Computed values

The C-Ga pair (C_N–Ga_Al) in wurtzite AlN (in its lowest form at each charge) was studied in HSE (remark: it may have changed its form; not checked against measurements), where its change in formation energy at -2% biaxial strain in the (001) plane (charge +1, Fermi level at the valence band top) equals -10 meV.